We ran transition-state theory on r2SCAN+rVV10 on WCl5 adsorbed on a full inhibitor layer of acetic acid (bound by AcOH → C2H3O2* + ½ H2; 5.6 per nm²) on clean (100) surface of TiN (in-plane cell area 1.78 nm², pressure of the gas 10 Pa) (remark: not checked against measurements; each molecule is taken to wait as the bound ion; the adsorbed precursor is ionized, so this holds only at about one per cell; with estimated vibrations) and found that its log10 θeq of the intact molecule at 400 °C, neglecting reactions is -3.3.

We ran r2SCAN+rVV10 on an unsupported ultrathin film of rutile-phase SnO2 (P42/mnm) consisting of 16 cation planes parallel to (001) (before adsorption) (remark: not checked against measurements) and found that its mean interplanar spacing of cation planes 7 and 8 over both film surfaces, indexed from each surface inwards is 1.584 angstrom and its mean interplanar spacing of cation planes 8 and 9 over both film surfaces, indexed from each surface inwards is 1.616 angstrom.

When the gas-phase dissociative electron attachment e⁻ + ScCl2(OiPr) → ScCl2⁻ + OiPr is calculated with PBE0-D3(BJ)//ωB97X-D3(BJ) (remark: not checked against measurements), the thermodynamic energy threshold E_thr at 0 K is 3.58 eV.

We ran ωB97M-V//ωB97X-D3(BJ) on gaseous W(PF3)⁻ (doublet, anion of: (trifluorophosphine)tungsten) (remark: a ground state's spin is unsure) and found that its electronic spin-state splitting E_quartet − E_doublet is 0.03 eV.

When grain boundary self-diffusion along the (11-21)[1-100] symmetric tilt boundary in hcp Ti is calculated with DFT (PBEsol) (remark: the same calculation in r2SCAN missed its lab check; not relaxed in its magnetic state), the self-interstitial formation energy E_f^SIA of Ti is 1.75 eV.

When interstitial O next to interstitial O in monoclinic HfO2 (P21/c) (charge +1, spin 1/2, about C1 symmetry, nucleus: O with 1 O at 1.37 Å and 3 Hf at 2.18 to 2.35 Å, 1.37 Å from the atom with the most spin) is calculated with PBEsol on HSE06 geometries, the ¹⁷O A_iso is -8.74 MHz, the oxygen-17 anisotropic hyperfine constant b, defined by A∥ = a + 2b is -25.1 MHz, the CQ(¹⁷O) is -14.4 MHz and the net unpaired spin inside the atomic Voronoi polyhedron is 0.134 electrons.

When the dissociation of adsorbed MoOI2 into adsorbed MoOI and I on Mo(110) is calculated with rev-vdW-DF2, the r(Mo···I) of the scissile bond in the transition structure is 3.69 angstrom, the ν‡ (magnitude of the imaginary frequency, fixed slab) is 34 1/cm, the net Bader charge of the adsorbate at the transition state is -1.56 e and the zero-point energy correction to the forward activation energy is 0.00 eV.

When dicarbonyl(cyclopentadienyl)(ethyl)ruthenium adsorbed on amorphous TiO2 film surface with an areal OH density of 4.1/nm² (in-plane cell area 1.46 nm², pressure of the gas 10 Pa) is calculated with transition-state theory on ωB97M-V//r2SCAN+rVV10 (remark: not checked against measurements; one patch of a glass that a learned potential made), the log10 θeq of the intact molecule at 250 °C, neglecting reactions is -4.9.